Simulation summary

An O atom (bonded to 2 In, 1 Ga and 1 Zn; 3.61 Å from the defect) at an O vacancy holding one H (charge +1; as H on metal; the missing O was bonded to 3 In and 1 Ga; nearest metals Ga at 1.9 Å, In at 2.2 Å, In at 2.4 Å, In at 2.6 Å and Ga at 3.6 Å) in amorphous InGaZnO$_{4}$ was studied in DFT (r2SCAN) (remark: such values missed their lab check; a learned potential made the glass), where its quadrupole coupling C_Q of ¹⁷O equals 3.97 MHz and its field-gradient asymmetry η equals 0.74.